First-principles data

| formula | space group | case | method | remark | result |
|---|---|---|---|---|---|
| YMnNiGe2(100) surface | I-4m2, no. 119 | 8.0 Å film | HSE06 | doubtful: it includes the strain energy of another functional's geometry | surface energy 1.6 J m-2 |
| μ-Ta6Fe7(10-11) surface | - | 4.1 Å film | PBEsol | - | surface energy 3.4 J m-2 |
| NbFeCo4 | F-43m, no. 216 | - | PBEsol | - | unit cell dimension a 6.522 Å |
| paramontroseite VO2 | - | lead incorporated on the vanadium sublattice, 1 in 8 | WC | - | density of states within about 0.4 eV of the Fermi energy 0.437 states/eV per atom; spin polarization P close to the Fermi level 77.76 %; total magnetization of the cell 5 μ_B; maximum atom-resolved spin moment 1.010 μ_B |
| TiV3C2P2(11-20) surface | P3m1, no. 156 | 7.6 Å film | r2SCAN | - | mean NN distance 2.087 Å; slab thickness between the outermost nuclei 6.912 Å; minimum interatomic distance 1.954 Å |
| CdHgZn2S4 | I-4, no. 82 | - | PBEsol | - | ρ_calc 5.408 g/cc; mean NN distance 2.377 Å; unit cell dimension a 5.631 Å; length of lattice vector c 11.08 Å; average distance from Hg to its 4 nearest neighbors 2.545 Å; average distance from Cd to its 4 nearest neighbors 2.522 Å |
| Cs2ScCoBr6 | P-3m1, no. 164 | neutral vacancy on the bromine sublattice, 30-atom cell | r2SCAN | - | total magnetization of the cell 4.999 μ_B; maximum atom-resolved spin moment 1.972 μ_B |
| Pd2Ni12Ge7 | P-6, no. 174 | neutral vacancy on the germanium sublattice (site 3 of 3), 42-atom cell, from the pure elements | optB88-vdW | doubtful: it includes the strain energy of another functional's geometry | ΔEf 1.5 eV |
| Mg2BiSbN4 | Pmn21 | - | PBEsol | - | CBM effective mass 0.58 m0 |
| CaNiCu4 | P-6m2, no. 187 | magnesium incorporated on the calcium sublattice, 16.7% Mg | HSE03 | doubtful: the k-mesh, or the interpolation on it, may be too coarse | density of states within about 0.4 eV of the Fermi energy 0.273 states/eV per atom |
| Co2PtAl3(101) surface | P4/mmm, no. 123 | 10.7 Å film | r2SCAN | - | mean NN distance 2.434 Å; slab thickness between the outermost nuclei 9.564 Å; minimum interatomic distance 2.333 Å |
| TaSi3C4 | Amm2, no. 38 | neutral vacancy on the tantalum sublattice, 32-atom cell, from the pure elements | r2SCAN+SOC | doubtful: it includes the strain energy of another functional's geometry | ΔEf 2.2 eV |
| In2GaAl2As5(010) surface | Imm2, no. 44 | 6.2 Å film | LDA | doubtful: it includes the strain energy of another functional's geometry | surface energy 0.8 J m-2 |
| InGa4AsSb4 | R3m, no. 160 | - | r2SCAN | - | formation energy from the elements -0.2 eV per atom |
| CoCu8 | I4/mmm | (001) surface, 7.1 Å film | PBEsol | doubtful | magnetization M 0.1 μB/atom |
| CaZnO2(10-10) surface | P3_121, no. 152 | 6.3 Å film | HSE06 | - | mean NN distance 1.954 Å; slab thickness between the outermost nuclei 4.924 Å; minimum interatomic distance 1.815 Å |